crystal & symmetry & case & method & remark & work function [eV] \\
\hline
GaAg2SrSi & - & (100)-cut slab, film thickness ~9 Å, plane indexed on the ordered lattice, Zn replacing the outermost Ag atoms & hybrid DFT (HSE06) & - & 3.53 \\
Ca3IrAl3Si2 & - & (10-10) film, about 12 Å thick (on the ordered crystal's own axes) & BLYP & - & 2.05 \\
CuMgBa(100) slab & P4/nmm & film 6.5 angstroms in thickness & DFT-PBEsol & - & 2.85 \\
In3Sb2(10-10) slab & P-3m1 & film 8.5 angstroms in thickness & DFT (LDA) & doubtful & 4.51 \\
W3GeSi5 & - & (110)-cut slab, ca. 9 Å thick, outermost germanium exchanged for palladium & hybrid DFT (HSE06) & - & 4.50 \\
Al2BP2As(11-20) slab & P3m1 & film 5.5 angstroms in thickness & TPSS & - & 5.03 \\
ScHCl & R-3m & nanosheet, 2 monolayers & DFT (LDA) & - & 4.12 \\
IrRu4(10-11) slab & R-3m & film 9.2 angstroms in thickness & hybrid DFT (HSE06) & - & 4.53 \\
GaCuPd & - & (100)-cut slab, ca. 8 Å thick, outermost copper exchanged for lithium & DFT (r2SCAN) & - & 3.60 \\
In2AgAuNi(11-20) slab & P3m1 & film 8.8 angstroms in thickness & DFT-PBEsol & - & 4.49 \\
Fe5Rh & C2/m & (100) surface, 17.2 Å film & r2SCAN+rVV10 & - & 3.80 \\
CoHfSi(001) slab & Pnma & film 7.0 angstroms in thickness & BEEF-vdW & - & 3.93 \\
HfZrS2Se2 & - & P substituting for Se (site 1 of 4) in a sheet, 1 in 12 & DFT (r2SCAN) & doubtful & 6.35 \\
Pt2Ag5 & C2/m & (001) surface, 12.4 Å film & DFT (r2SCAN) & - & 4.13 \\
Mn2NbS6 & C2/m & nanosheet, 1L nanosheet & rVV10 & - & 5.68 \\
NbMoS4 & - & Al substituting for Mo in a sheet, under +4% of biaxial strain in its plane, 16.7% Al & optB86b-vdW & - & 6.23 \\
Ga6Co5(001) slab & Immm & film 18.0 angstroms in thickness & DFT (r2SCAN) & - & 4.75 \\
AgAuPdY(100) slab & I-4m2 & film 6.2 angstroms in thickness & DFT-PBEsol & - & 3.88 \\
Ni5V(110) slab & C2/m & film 6.3 angstroms in thickness & DFT-PBEsol & - & 4.91 \\
Ta3Mo & Pmma & (001) surface, 9.2 Å film & r2SCAN+SOC & - & 4.91 \\
Ti2SiAsTe2 & P-4m2 & nanosheet, 3 monolayers & DFT (LDA) & - & 4.88 \\
Au2Sb(0001) slab & P63/mmc & film 4.3 angstroms in thickness & DFT (LDA) & - & 4.35 \\
Al3Cu4W(110) slab & P4/mmm & film 9.7 angstroms in thickness & SOGGA & - & 4.44 \\
InZnPd4Sc2(10-10) slab & R-3m & film 3.9 angstroms in thickness & hybrid DFT (HSE06) & - & 3.65 \\